Calculated properties

[RPBE on rescaled r2SCAN geometries] an extra N atom in amorphous Ti35Si22N43, in one cell, at the highest saddle of the easiest endless path, with nearby atoms Si 1.74, Ti 2.12, Ti 2.19, Ti 2.26, Ti 2.46 Å away, without zero-point energy (remark: not checked against measurements; exchange with the host's own atoms wasn't searched, and may be easier; for H in metallic glasses such barriers are mostly above the measured ones; a learned potential made the glass): energy barrier to permeation per permeating atom measured from gas-phase N2 = 0.42 eV, activation energy for diffusion = 2.20 eV
[r2SCAN on rescaled PBEsol geometries] one additional O atom incorporated in an amorphous VN matrix, begun with parallel moments, mean over cells, without zero-point energy (remark: not checked against measurements; this functional tends to overestimate metals' moments; leaves out a cell with no converged saddle; for H in metallic glasses such barriers are mostly above the measured ones; a learned potential made the glass): Ea per atom for permeation from triplet O2(g) = -0.74 eV
[PBEsol on rescaled r2SCAN geometries] an extra N atom in amorphous Ta75Si25, in one cell, at the highest saddle of the easiest endless path, with nearby atoms Ta 1.96, Ta 1.97, Ta 2.05, Ta 2.08 Å away, without zero-point energy (remark: not checked against measurements; for H in metallic glasses such barriers are mostly above the measured ones; a learned potential made the glass): energy barrier to permeation per permeating atom measured from gas-phase N2 = -0.84 eV, activation energy for diffusion = 2.40 eV
[PBEsol on rescaled r2SCAN geometries] one additional B atom incorporated in an amorphous W2N matrix, mean over cells, without zero-point energy (remark: not checked against measurements; a cell of the glass isn't fully settled; the settled glass's own saddles weren't calculated, which makes the barrier unsure; for H in metallic glasses such barriers are mostly above the measured ones; a learned potential made the glass): Ea,P per atom (α-rhombohedral B as reference) = 1.53 eV
[r2SCAN] one additional O atom incorporated in an amorphous Ru46W28N26 matrix, mean over cells, without zero-point energy (remark: not checked against measurements; leaves out a cell with no converged saddle; for H in metallic glasses such barriers are mostly above the measured ones; a learned potential made the glass): Ea per atom for permeation from triplet O2(g) = -0.18 eV
[PBEsol on rescaled r2SCAN geometries] one additional S atom incorporated in an amorphous Ti42Si8N50 matrix, in one cell, at the highest saddle of the easiest endless path, with nearby atoms Ti 2.15, Ti 2.33, Ti 2.52 Å away, without zero-point energy (remark: not checked against measurements; for H in metallic glasses such barriers are mostly above the measured ones; a learned potential made the glass): Ea per atom for permeation from triplet S2(g) = 0.14 eV
[RPBE on rescaled r2SCAN geometries] an extra N atom in amorphous Al60Ti40, mean over cells, without zero-point energy (remark: not checked against measurements; for H in metallic glasses such barriers are mostly above the measured ones; a learned potential made the glass): energy barrier to permeation per permeating atom measured from gas-phase N2 = -0.50 eV, activation energy for diffusion = 1.81 eV
[r2SCAN] one additional Ar atom incorporated in an amorphous WSi2 matrix, in one cell, at the highest saddle of the easiest endless path, with nearby atoms W 2.59, Si 2.61, Si 2.62, Si 2.65, Si 2.70, W 3.21, W 3.32 Å away, without zero-point energy (remark: not checked against measurements; for H in metallic glasses such barriers are mostly above the measured ones; a learned potential made the glass): Q_perm per atom, from Ar gas = 8.52 eV
[RPBE on rescaled r2SCAN geometries] an extra He atom in amorphous Ta2N, in one cell, at the highest saddle of the easiest endless path, with nearby atoms Ta 1.91, Ta 1.95, N 2.13, Ta 2.21 Å away, without zero-point energy (remark: not checked against measurements; a cell of the glass isn't fully settled; the settled glass's own saddles weren't calculated, which makes the barrier unsure; for H in metallic glasses such barriers are mostly above the measured ones; a learned potential made the glass): Q_perm per atom, from He gas = 4.28 eV, activation energy for diffusion = 2.97 eV
[r2SCAN] one additional O atom incorporated in an amorphous Ni60Nb40 matrix, in one cell, at the highest saddle of the easiest endless path, with nearby atoms Nb 1.96, Ni 1.97, Nb 2.01, Ni 2.09, Nb 2.19 Å away, without zero-point energy (remark: not checked against measurements; for H in metallic glasses such barriers are mostly above the measured ones; a learned potential made the glass): Ea per atom for permeation from triplet O2(g) = -1.83 eV, activation energy for diffusion = 1.85 eV
[r2SCAN] one additional H atom incorporated in an amorphous Ti47N33O20 matrix, in one cell, at the highest saddle of the easiest endless path, with nearby atoms Ti 1.74, N 2.31, O 2.32 Å away, without zero-point energy (remark: not checked against measurements; for H in metallic glasses such barriers are mostly above the measured ones; a learned potential made the glass): energy barrier to permeation per permeating atom measured from gas-phase H2 = 1.01 eV, activation energy for diffusion = 1.67 eV
[r2SCAN] one additional Ar atom incorporated in an amorphous TiSi matrix, in one cell, at the highest saddle of the easiest endless path, with nearby atoms Ti 2.34, Ti 2.40, Ti 2.45, Si 2.68 Å away, without zero-point energy (remark: not checked against measurements; the chain of hops may not join up in DFT; for H in metallic glasses such barriers are mostly above the measured ones; a learned potential made the glass): Q_perm per atom, from Ar gas = 7.04 eV
[r2SCAN] one additional F atom incorporated in an amorphous Ta4N matrix, mean over cells, without zero-point energy (remark: not checked against measurements; for H in metallic glasses such barriers are mostly above the measured ones; a learned potential made the glass): energy barrier to permeation per permeating atom measured from gas-phase F2 = -1.18 eV
[r2SCAN] an extra B atom in amorphous Ru50Ta50, mean over cells, without zero-point energy (remark: not checked against measurements; one hop may have a higher saddle; an unconverged hop may be higher; a learned potential made the glass): Ea,P per atom (α-rhombohedral B as reference) = 0.70 eV, activation energy for diffusion = 2.00 eV
[PBEsol on rescaled r2SCAN geometries] one additional H atom incorporated in an amorphous W36Si14N50 matrix, mean over cells, without zero-point energy (remark: not checked against measurements; for H in metallic glasses such barriers are mostly above the measured ones; a learned potential made the glass): energy barrier to permeation per permeating atom measured from gas-phase H2 = 0.96 eV
[PBEsol on rescaled r2SCAN geometries] one additional Br atom incorporated in an amorphous W2N matrix, mean over cells, without zero-point energy (remark: not checked against measurements; the glass itself settled at a saddle, which makes this unsure; an unconverged hop may be higher; leaves out a cell with no converged saddle; for H in metallic glasses such barriers are mostly above the measured ones; a learned potential made the glass): energy barrier to permeation per permeating atom measured from gas-phase Br2 = 5.06 eV